DFT results

ωB97M-V//ωB97X-D3(BJ) gives the gas-phase dissociative ionization e⁻ + GaMe2(OiPr) → GaMe2⁺ + OiPr + 2 e⁻ (remark: not checked against measurements) a thermochemical threshold energy at 0 K of 10.00 eV. RPBE ΔSCF on r2SCAN+rVV10 geometries gives an N atom (in C5H15N2Si; bonded to 2 C and Si, and to Mo of the surface) of reacted SiMe2(NMe2)2 (split into C5H15N2Si (on Mo) and CH3 (on Mo)) on bare Mo(110) (coverage 0.89 per nm²) (remark: its lab check passed, but had no case like this; other products may be lower) a core-level N 1s binding energy (from the Fermi level, calibrated to one measured line) of 399.10 eV. LAK on r2SCAN geometries predicts that an O atom (bonded to 1 Ga and 3 Zn; 2.80 Å from the defect) at an O vacancy holding one H (charge -1; as H on metal; the missing O was bonded to 1 In, 1 Ga and 1 Zn; nearest metals Ga at 1.8 Å, Zn at 1.9 Å, In at 2.6 Å, Ga at 2.8 Å and Ga at 3.4 Å) in low-density amorphous InGaZnO4 (5.53 g/cm³) (remark: such values missed their lab check; a learned potential made the glass; metals trap two of the electrons, and in HSE06 such forms are almost never as stable as charge +1) has a quadrupole coupling C_Q of ¹⁷O of -2.06 MHz. DD-PBE0 predicts that interstitial O in amorphous In-Ga-Zn-O with an In:Ga:Zn atomic ratio of 1:1:4 (at a site where it rests at charge 0 as a peroxide ion, with O bonded to Zn at 2.03 Å, Zn at 2.10 Å, Zn at 2.11 Å, and O bonded to Zn at 1.96 Å, In at 2.26 Å) (remark: a learned potential made the glass; not checked against measurements, and a related check on crystals missed; one site in one model) has a transition level below conduction band (0/-2) of 1.11 eV and a transition level above valence band (0/-2) of 2.18 eV. DD-PBE0 on r2SCAN geometries predicts that an additional gallium atom in the amorphous Si3N4 matrix (εF = Eg/2, referenced to the VBM) (remark: not checked against measurements; a learned potential made the glass; the guest binds to a flaw of the glass in some cells) has a most stable charge state of 1 e. collision theory for hard spheres 5 Å across gives the gas-phase reaction HN(CH3)2 + Si(O)(OSiH3)3 → CH3NHCH2 + Si(OH)(OSiH3)3 (second reactant: a molecular model of a non-bridging oxygen, which is an Si-O radical; surface modeled: silica) (remark: not checked against measurements; no saddle was found, and the real rate may be far lower) a log10 of an upper bound on the rate constant in cm³ molecule⁻¹ s⁻¹ (100 °C, high-pressure limit) of -9.4, a log10 of an upper bound on the rate constant in cm³ molecule⁻¹ s⁻¹ (200 °C, high-pressure limit) of -9.4, a log10 of an upper bound on the rate constant in cm³ molecule⁻¹ s⁻¹ (300 °C, high-pressure limit) of -9.3 and a log10 of an upper bound on the rate constant in cm³ molecule⁻¹ s⁻¹ (400 °C, high-pressure limit) of -9.3. r2SCAN on r2SCAN+rVV10 geometries gives a C atom (bonded to 3 H and O; one of 3 alike) of intact adsorbed Si(nPr)(OMe)3 on dried amorphous SiO2, with strained, exposed Si and 1.4 free OH per nm² (coverage 0.69 per nm²) (remark: one small patch, and a learned potential made the glass; the surface is metastable, as it has a lower form) a Bader charge of C (ground state) of 0.41 e, a Bader charge of C (with the core hole, counting its charge) of -0.59 e, an adsorbate's gain of Bader electrons with the core hole (which overstates the charge transfer) of 0.10 and a range of the initial-state C 1s shifts over the like atoms (highest less lowest) of 0.41 eV. r²SCAN predicts that an O vacancy with added 2 F near the interface of amorphous Al2O3 on amorphous In3GaZn2O8 (0.4 Å into the amorphous Al2O3 from interface 2) (remark: one site in one model; shallow levels aren't counted; includes a wider rearrangement of the stack) has a stable charge across the gap of amorphous In3GaZn2O8 of 0.00 e. r2SCAN+rVV10 gives polar orthorhombic (Pca21) HfO2 with Si on 6.25% of the cation sites ((111) film at -2% biaxial strain, one quasi-random Hf30Si2O64 cell, single domain, axis 1 the long one and 3 along the polarization as counted from fluorite) (remark: not checked against measurements) a piezoelectric constant e33 of -2.17 C/m², a piezoelectric constant e31 of -2.09 C/m², a piezoelectric constant e32 of -1.88 C/m², a piezoelectric constant e15 of -0.42 C/m² and a piezoelectric constant e24 of 0.87 C/m². HSE gives As_Al in w-aluminium nitride (charge +1, spin 1/2, about Cs symmetry, nucleus: As with 4 N at 1.92 to 2.04 Å, part of the defect, 2.04 Å from the atom with the most spin) (remark: this charge is never the stable one; the isotropic part lacks core polarization; in a test radical the isotropic part was over 25% off the all-electron value) a principal ⁷⁵As hyperfine value (smallest in size) of 5537 MHz, a principal ⁷⁵As hyperfine value (middle in size) of 5545 MHz and a principal ⁷⁵As hyperfine value (largest in size) of 5597 MHz. r2SCAN+rVV10 predicts that the reaction Cl* + H* → HCl(g) (recombinative desorption) at two bonded surface atoms (Si-Cl and Ge-H) on otherwise H-terminated Si(110) (in-plane supercell area 1.25 nm²) (remark: not checked against measurements) has a reaction energy (to the separated products) of 2.69 eV, a reaction energy (to the adsorbed products, before desorption) of 2.40 eV and a desorption energy of the gaseous product of 0.29 eV. r²SCAN gives a Zn atom (bonded to 4 O; 3.91 Å from the defect) at interstitial H (charge -1; as H on metal; nearest metals Zn at 1.7 Å, Zn at 1.7 Å, Zn at 2.8 Å, Ga at 2.8 Å and Zn at 3.1 Å) in non-crystalline Ga-Zn oxide of metal composition Ga:Zn = 1:2 (remark: such values missed their lab check; a learned potential made the glass; usually not the lowest form at this charge) a quadrupole coupling C_Q of ⁶⁷Zn of 28.5 MHz and a field-gradient asymmetry η of 0.60. a collision-limit estimate on CCSD(T)//PBE0-D3(BJ) predicts that the gas-phase reaction HfFCl3 → HfCl3 + F (remark: not checked against measurements) has a log10 of an upper bound on the high-pressure rate constant in s⁻¹ (200 °C) of -56.5, a log10 of an upper bound on the high-pressure rate constant in s⁻¹ (300 °C) of -43.7 and a log10 of an upper bound on the high-pressure rate constant in s⁻¹ (400 °C) of -34.8. r²SCAN predicts that interstitial H near the SiO2/Si0.75Ge0.25(110) interface, with the Si0.75Ge0.25 strained to Si (depth 8.5 Å in Si0.75Ge0.25 (interface 2), 2-fold Si coordination for q = +1, 1-fold for q = -1) (remark: one site in one model; the same calculation in HSE06 missed its lab check) has a transition level above valence band of Si0.75Ge0.25 (+1/-1) of 0.27 eV. GGA-PBEsol gives m-phase Hf0.5Zr0.5O2 (P21/c), V dopant at 12.5% of cation sites, compensating cation vacancies at 3.12% of cation sites (zero stress, one Zr14Hf13V4O64 special quasirandom structure (SQS)) (remark: not checked against measurements) a mean optical permittivity of 5.43. harmonic transition-state theory on r2SCAN+rVV10//rev-vdW-DF2 gives the decomposition of surface-bound PF3 to surface-bound PF2 and fluorine adatom on Rh(111) (remark: the same calculation in rev-vdW-DF2 missed its lab check on barriers; the slab's lower magnetic state isn't used) a log10 of the forward rate constant in s⁻¹ (200 °C) of 2.0, a log10 of the forward rate constant in s⁻¹ (300 °C) of 3.9, a log10 of the forward rate constant in s⁻¹ (400 °C) of 5.3, a log10 of the backward rate constant in s⁻¹ (300 °C, per site at unit coverages) of 6.2 and a log10 of the reaction probability per collision from the gas (300 °C) of 0.0. transition-state theory on r2SCAN+rVV10 gives the reaction SiCl2(g) + H* → SiHCl2* (insertion in a surface bond) at a surface Si atom on H-covered 4H-SiC(0001) (in-plane supercell area 0.98 nm²) (remark: not checked against measurements) a log10 of the rate of crossing the barrier in s⁻¹ (from the gas at 1 Torr, per free site, 1100 °C) of 0.0, a log10 of the rate of crossing the barrier in s⁻¹ (from the gas at 1 Torr, per free site, 1350 °C) of 0.3 and a log10 of the rate of crossing the barrier in s⁻¹ (from the gas at 1 Torr, per free site, 1600 °C) of 0.6. DD-r2SCAN gives Fe_Ga in β-gallium sesquioxide (charge-state-specific ground-state geometry) (remark: not checked against measurements) a relaxation volume (charge -1, Fermi level at the valence band top) of 5.2 Å³ and a relaxation volume (charge -1, Fermi level at the conduction band bottom) of -2.0 Å³. harmonic transition-state theory on rev-vdW-DF2 predicts that the formation of Mo(NH2)Br4* and H* from Mo(NH3)Br4* on the Mo/N-terminated β-Mo2N(001) slab (remark: this method missed its lab check on barriers) has a log10 of the forward rate constant in s⁻¹ (200 °C) of 1.0, a log10 of the forward rate constant in s⁻¹ (300 °C) of 2.9, a log10 of the forward rate constant in s⁻¹ (400 °C) of 4.3 and a log10 of the backward rate constant in s⁻¹ (300 °C, per site at unit coverages) of -0.1. DLPNO-CCSD(T)/CBS//B3LYP-D4 plus ωB97M-V/SMD solvation predicts that the CH3C(O)OOH + SiHF(SiH3)2 reaction yielding CH3COOH + SiHF(SiH3)(OSiH3) in water (undissociated solutes at 1 mol L⁻¹ in pure water, no explicit solvent molecules) (remark: checked against only a few measurements) has a Gibbs energy of reaction at 25 °C of -537.8 kJ/mol. r2SCAN-D4//ωB97X-D3(BJ) predicts that the reactant complex of the gas-phase insertion RhCl3 + SiCl2 → Rh(SiCl3)Cl2 (singlet) (remark: not checked against measurements; a ground state's spin is unsure) has an enthalpy at 298 K relative to the separated reactants of -131.4 kJ/mol. rev-vdW-DF2 predicts that P in place of one Ni atom 4.2 Å below the Al/Ni-terminated NiAl(110) surface (remark: this method missed its lab check on pure metals) has a substitution energy (P taken from gaseous PH3 minus 3/2 H2, Ni returned to ferromagnetic solid Ni) of 1.89 eV. BEEF-vdW on rescaled rev-vdW-DF2 geometries predicts that the Si-terminated (112) slab of tetragonal WSi2 with O substituted at one Si site 2.5 Å below the surface (remark: the same calculation in rev-vdW-DF2 missed its lab check on pure metals; metastable, as a structure with a displaced host atom lies over 1 eV lower) has a substitution energy (O taken from gaseous H2O minus H2, Si returned to solid Si) of 3.28 eV and a segregation energy (from the like site 4.4 Å deep, negative if this site is favored) of -0.30 eV. PBEsol + Boltzmann transport with a constant mean free path predicts that Ge8Ni5Sc9 (Immm) (r²SCAN geometry, a < b < c setting) (remark: the same calculation in r2SCAN missed its lab check; may not be converged; so anisotropic that a polycrystal's value can lie far from the mean) has an apparent carrier density from the size of the mean Hall coefficient at 295 K of 2.37 ×10²² cm⁻³ and a Hall mobility at 295 K per nm of mean free path of 1.01 cm²/(V s). HSE predicts that Si DB with Si_2O backbonding near the interface of ZrO2/SiO2/Si(001) (interface 1 (SiO2 on the upper Si(001) face), 0.6 Å into the Si) (remark: one site in one model; one charge is only metastable; this method failed its lab check) has a transition level above valence band of Si (0/-1) of 1.35 eV, a transition level below conduction band of Si (0/-1) of -0.22 eV, a transition level above valence band of amorphous SiO2 (0/-1) of 5.31 eV, a transition level below conduction band of amorphous SiO2 (0/-1) of 2.16 eV, a transition level above valence band of amorphous ZrO2 (0/-1) of 4.44 eV and a transition level below conduction band of amorphous ZrO2 (0/-1) of 0.62 eV. r²SCAN predicts that an In atom (neighbours O at 2.03, 2.16, 2.16, 2.16 and 2.20 Å; nearest metal In at 2.98 Å; 2.66 Å from the defect) at an O vacancy (charge +1; the missing O was bonded to 3 In; nearest metals In at 1.9 Å, In at 2.1 Å, In at 2.7 Å, Zn at 3.2 Å and In at 3.6 Å) in non-crystalline In–Ga–Zn oxide with [In]:[Ga]:[Zn] = 3:1:1 (remark: a learned potential made the glass; this form is never the stable one in HSE06) has a net s spin on the atom (in its PAW sphere) of -0.001 electrons, a net p spin on the atom (in its PAW sphere) of -0.001 electrons and a net d spin on the atom (in its PAW sphere) of 0.000 electrons. r2SCAN+rVV10//rev-vdW-DF2 gives the decomposition of surface-bound CCHCH2CCCH2CH2CO to surface-bound CCHCHCCCH2CH2CO and hydrogen adatom on Ir(211) (remark: the same calculation in rev-vdW-DF2 missed its lab check) an activation barrier from the adsorbed reactant of 0.65 eV. rev-vdW-DF2 gives Sn substitutional at the S site of freestanding single-layer 2H-MoS2 a most stable charge with Fermi level in mid gap of 0.00 e. GGA-PBEsol predicts that N_O–V_O in tetragonal rutile tin(IV) oxide (in the energetically most favorable arrangement on its migration route) (remark: a rival form or path lies close; not checked against measurements) has a relaxation volume (charge +1, Fermi level at the valence band top) of 2.8 Å³ and a relaxation volume (charge +1, Fermi level at the conduction band bottom) of 11.4 Å³. r²SCAN predicts that B at the Σ5 (310)[001] symmetric tilt grain boundary in bcc W (most stable site, one solute atom per 0.79 nm²) has a shortest B-W distance from the solute of 2.28 Å, a Bader charge of the B solute of -1.19 e and a Voronoi volume of the B solute of 11.0 Å³. optB88-vdW//r2SCAN+rVV10 predicts that the reaction HfCp(NMe2)3 → Hf(C5H5)(NMe2)2* + NMe2* (HfCp(NMe2)3 = (cyclopentadienyl)tris(dimethylamido)hafnium) at a full inhibitor layer of butanethiol (bound by BuSH → C4H9S* + ½ H2; 5.7 per nm²), less one molecule per cell, on pristine Ru(0001) (in-plane cell area 1.57 nm²) (remark: not checked against measurements; from a constrained structure, not a true saddle) has a transition-state energy (relative to the separated reactants) of 4.28 eV, an activation barrier (from the adsorbed state) of 5.21 eV and a shift of the transition-state energy by the inhibitor (inhibited less uninhibited surface, each at its best site) of 5.99 eV. r2SCAN on HSE06 geometries predicts that C_O–V_O in alpha-aluminum(III) oxide (charge +1, spin 1/2, about C1 symmetry, nucleus: Al with 5 O at 1.84 to 2.06 Å and 1 C at 2.08 Å, 2.08 Å from the atom with the most spin) (remark: the isotropic part lacks core polarization) has an isotropic ²⁷Al hyperfine coupling a of 72.8 MHz and an axial ²⁷Al hyperfine coupling b (A∥ = a + 2b) of 7.92 MHz.